DFT results

Task: estimate the r2SCAN result for InAlN2 (P3m1).
Answer: theoretical largest Eg near the Fermi energy 0.967 eV and theoretical HOMO-LUMO energy gap ΔEHL 0.967 eV
When Al0.5In0.5N (alloy, wurtzite, P63mc) is measured, the optical gap is 2.56 eV (film, sputtered on sapphire, degenerate n-type 10^20-10^21 cm-3, Burstein-Moss shifted).